Simulation summary

formula, system, method, remark, "Ga 1s binding energy shift in the initial-state approximation, relative to the Ga mean in the pristine film [eV]", initial-state ΔBE(Ga 1s) vs. the same atom without the defect [eV]
amorphous InGaZnO4 of low density (4.75 g/cm³), "Ga atom (neighbours O at 1.92, 1.94, 1.99 and 1.99 Å; H at 1.66 Å; nearest metal Zn at 2.71 Å; 1.66 Å from the defect) at an O vacancy holding one H (charge -1; as H on metal; the missing O was bonded to 1 In, 1 Ga and 2 Zn; nearest metals Zn at 1.7 Å, Ga at 2.0 Å, Zn at 2.3 Å, In at 2.5 Å and Zn at 3.2 Å)", DFT (r2SCAN), "not checked against measurements; a learned potential made the glass; it may ionize in a larger cell; metals trap two of the electrons, and in HSE06 such forms are almost never as stable as charge +1; without the cell's charged background, about 0.2 eV higher per unit of positive charge; with the core hole its sign may differ", 0.12, -0.21